formula	symmetry	case	method	remark	result
two-atom system of uncharged C and Ar in free space	-	lowest electronic state found, spin-unrestricted	scalar-relativistic LDA	unlike r2SCAN's	net number of unpaired electrons at 0.1 Å 2; net number of unpaired electrons at 0.15 Å 0.00
5:1:6 amorphous In-Ga-Zn oxide (In:Ga:Zn atomic ratio)	-	-	DD-PBE0	a learned potential made the glass; larger cells give narrower gaps	theoretical energy gap including band-tail states 2.91 eV
Ru (ruthenium)	P6_3/mmc	In substituting for Ru at the (10-12) coherent twin boundary	RPBE on r2SCAN geometries	not checked against measurements; the reference site may not be converged	segregation energy E_seg at the fault-plane site with the smaller atomic volume, negative if segregation is favourable 0.097 eV; segregation energy at the lowest-energy site near the fault (negative = bound) -0.593 eV
amorphous HfO2 film surface carrying 6.7 fluorine atoms per nm²	-	reaction HfI3* + F* + SiI4(g) → HfI4* + SiFI3(g) at a top Hf atom (originally bonded to 5 F and 1 O), 1.19 nm² cell	rev-vdW-DF2//r2SCAN+rVV10	not checked against measurements; a state may be metastable; one patch of a glass that a learned potential made; the surface is metastable, as it has a lower form	reaction energy of the ligand uptake step -0.21 eV
Cl-covered Ag(100) at a coverage of 18.1 Cl atoms/nm², starting from the clean surface	-	1.33 nm² cell	r2SCAN+rVV10	a rebuilt layer, which a real surface needn't reach; this method missed its lab check on level shifts	vacuum level relative to the Fermi level 6.52 eV; modification-induced work function change, ΔΦ 2.25 eV
otherwise H-terminated Si(001)-2×1	-	band of the symmetric C-H stretch of CH3 bonded to Ge (one mode per cell) at the reacting site after the step SiH3CH3(g) → SiH3* + CH3* (at the two atoms of one dimer (bare Ge and bare Ge)), 2.4 nm² cell	rev-vdW-DF2	the product may have lower forms	harmonic wavenumber 2942 cm⁻¹
adsorbed CCCCC on Mo(321)	-	-	rev-vdW-DF2	this method missed its lab check	energy of formation from CH4(g) and H2(g) 5.31 eV
2×1 reconstruction of the Si0.5Ge0.5 (100) surface terminated with one chlorine per dimerized atom	-	B2H6 adsorbed, 1.22 nm² cell	rev-vdW-DF2//r2SCAN+rVV10	not checked against measurements; one random arrangement of the alloy	energy of molecular adsorption, with negative values meaning bound -0.18 eV